DFT results

Formula & Space group & Theory & Energy of formation [eV/atom] \\
\hline
Bi$_{3}$O$_{4}$ & Fm$\bar{3}$m, No. 225 & r2SCAN+rVV10 & -0.95 \\
HfNb$_{2}$O$_{5}$ & P$\bar{1}$, No. 2 & r2SCAN & -3.00 \\